Calculated properties

rev-vdW-DF2 gives ZrHf<sub>2</sub>Se<sub>3</sub>S<sub>3</sub> (Cm, monoclinic) a formation energy from the elements of -1.5 eV per atom. DFT (PBEsol) predicts that a (111)-oriented surface of Mg<sub>6</sub>Si<sub>2</sub>N (Fm-3m, cubic) (19.5 Å thick film) has a surface energy σ of 0.8 J/m². DFT (PBEsol) predicts that the (001) surface of NbRh (Pmma) (9.6 Å film) has an E<sub>vac</sub> − E<sub>F</sub> of 4.5 eV. r2SCAN+D3(BJ) predicts that C-site B (site 2 of 3) in Ti<sub>4</sub>W<sub>4</sub>C<sub>5</sub> (R3m, rhombohedral) (1 out of 10) has a density of states N(E) averaged over approximately E<sub>F</sub> ± 0.4 eV of 0.422 states/eV per atom. DFT (PBEsol) gives Co<sub>2</sub>PtNi<sub>3</sub>Al<sub>6</sub> (P2/m, monoclinic) a volume per atom of 12 Å3/atom. hybrid DFT (HSE06) gives a (110)-oriented surface of ScPtAgIn (F-43m, cubic) (9.3 Å thick film) a calculated band-gap energy of 0.0 eV. PBEsol+DMFT gives a neutral O monovacancy (next to 5 Mg and 1 V) in Mg<sub>6</sub>VZnO<sub>8</sub> (P4/mmm, tetragonal) (32-atom supercell) a largest screened d-shell local moment in the paramagnetic phase of 2.953 μ_B and a largest instantaneous d-shell moment m<sub>inst</sub> of 3.051 μ_B. MACE-MPA-0 (machine-learned potential) predicts that a neutral Y vacancy (next to 4 Bi and 2 Se) in Y5Bi4Se (I4/m) (30-atom cell, from the pure elements) has a defect formation energy of 2.3 eV.